Simulation summary

crystal & system & method & minimum adsorbate–surface Rh–Si distance [Å] & nearest-neighbor distance from adsorbate Rh to surface Rh [Å] & minimum adsorbate–surface N–Rh distance [Å] & minimum adsorbate–surface N–Si distance [Å] & Rh-N bond length of the adsorbed species [Å] & maximum C-N bond length within the adsorbate [Å] \\
\hline
Rh(Me-amd)(CO) adsorbed on Si-terminated MnP-type RhSi(011) (axes b < a < c) & Me-amd: N,N'-dimethylacetamidinate & rev-vdW-DF2 & 2.32 & 2.72 & 2.44 & 1.83 & 2.21 & 1.47 \\